When Hg₂SO₃F₂ (P2₁/m, #11) is calculated with r2SCAN+D4, the formation energy is -1.31 eV per atom. When LiY₂AgS₄ (C2/m, #12) is calculated with r²SCAN, the computed band-gap energy is 2.17 eV. When C14 zirconium dialuminide (P6₃/mmc, #194) is calculated with phonons alone in r2SCAN, at 300 K, the electron λ_mfp (300 K, r2SCAN) is 14.0 nm. When W2Se3S (P-6m2) is calculated with optB86b-vdW, the computed band-gap energy is 0.62 eV. We ran r²SCAN on magnesium metaborate (MgB₂O₄) (R3̄, #148) and found that its net magnetization is 0.00 μB/atom. When Cr2Se2IBr (Ama2) is calculated with r2SCAN+rVV10, the electron effective mass is 0.12 m0. We ran optB86b-vdW on InC₂N₃ (Ama2, #40) and found that its average volume per atom is 16.6 Å^3/atom. When Ti₆NbC (P3̄m1, #164) is calculated with r²SCAN, the average volume per atom is 16.0 Å^3/atom. We ran r²SCAN on Ga₂GeP₂ (Imm2, #44) and found that its volumetric mass density is 4.38 g/cc, its energy above the convex hull of competing phases is 43 meV atom⁻¹ and its atomisation energy per atom is 3.64 eV per atom. We ran r²SCAN on Li₄Mg₂GaAl (P4̄m2, #115) and found that its volumetric mass density is 2.04 g/cc, its energy above the convex hull of competing phases is 17 meV atom⁻¹, its atomisation energy per atom is 2.20 eV per atom and its density of states at the Fermi level is 0.28 per eV per atom. We ran GGA-PBEsol on YSn₃Sb₄ (Pm3̄m, #221) and found that its average volume per atom is 28.9 Å^3/atom. We ran r2SCAN+rVV10 on Ba₄PtHg₃ (P4/mmm, #123) and found that its average volume per atom is 32.7 Å^3/atom.